First-principles data

Ti5Cr (Cmmm); LDA (remark: doubtful: it includes the strain energy of another functional's geometry); formation energy from the elements: 0.05 eV/atom
Mg2 Sn1 Y3 (P-3m1, No. 164); PBEsol; formation energy from the elements: -0.38 eV/atom
ordered NbW0.2Mo0.8 (P4/mmm, No. 123); HSE06; compression modulus: 240 GPa
Co3 Ni1 (P6_3/mmc, No. 194), uniaxially strained by -0.8% along [1-100]; MEAM (force field); volume: 11.0 A^3/atom
C34H54Te2 (P-1, No. 2); HSE06+D3; crystal density: 1.532 g/cc; average nearest-neighbor distance: 1.135 Å; a-axis lattice constant: 4.123 Å; cell parameter along the b axis: 6.359 Å; c lattice constant: 30.26 Å; Te-site bond length averaged over the 2 nearest neighbours: 2.075 Å
Cl2 F1 La1 (R3m, No. 160), P = 4 GPa; HSE06+D3 (remark: doubtful: two programs disagree under rev-vdW-DF2); calculated bandgap energy: 5.51 eV
I6 Sn1 Sr2 (R-3m, No. 166), P = 2 GPa; HSE06+D3; volume change: -12.68 %
Na1 Nb1 S2 (P-6m2, No. 187), under biaxial strain of -1% in the (0001) plane; PET-OMat-S (machine-learned potential); energy relative to the unstrained structure: 2.101 meV per atom; mean in-plane stress σ∥ (positive = tensile): -1.857 GPa